Computed values

Formula	Symmetry	System	Theory	Result
chalcopyrite ZnGeP₂	I-42d	P-on-Zn antisite	r²SCAN with HSE06 band edges	transition level above valence band (+3/+2) 0.11 eV; transition level below conduction band (+3/+2) 1.77 eV; transition level above valence band (+2/+1) 0.49 eV; transition level below conduction band (+2/+1) 1.40 eV; transition level above valence band (+1/0) 1.11 eV; transition level below conduction band (+1/0) 0.78 eV
β-SrCN2	R-3m	Y on Sr's site	HSE06	transition level above valence band (+1/0) 4.23 eV; transition level below conduction band (+1/0) 0.15 eV; transition level above valence band (0/-1) 4.31 eV; transition level below conduction band (0/-1) 0.07 eV